First-principles data

With r2SCAN+rVV10, we obtain for Cd_Mn in tetragonal BaMnFeAs₂ (I-4m2) (1 in 5) (remark: doubtful: it includes the strain energy of another functional's geometry) a substitution energy of 0.4 eV.